Simulation summary

compound, case, method, remark, thermochemical reaction threshold ΔE(0 K) [eV]
gas-phase dissociative ionization e⁻ + SeMe(NHMe) → SeMe + NHMe⁺ (rearranged) + 2 e⁻, -, B2GP-PLYP-D3(BJ)//ωB97X-D3(BJ), not checked against measurements, 8.14
dissociative ionization of gaseous La(SH) by electron impact yielding La⁺ + SH + 2 e⁻, -, r2SCAN-D4//ωB97X-D3(BJ), not checked against measurements; an atom's spin-orbit lowering may be too small, 9.31
gas-phase ion-pair formation e⁻ + NHEt → C2H5⁺ + NH⁻ + e⁻, parent molecule: ethylaminyl radical, B2GP-PLYP-D3(BJ)//ωB97X-D3(BJ), not checked against measurements, 11.10
gas-phase dissociative electron attachment e⁻ + SiH2(NHtBu) → SiH2⁻ + NHtBu, -, PBE0-D3(BJ)//ωB97X-D3(BJ), not checked against measurements, 2.10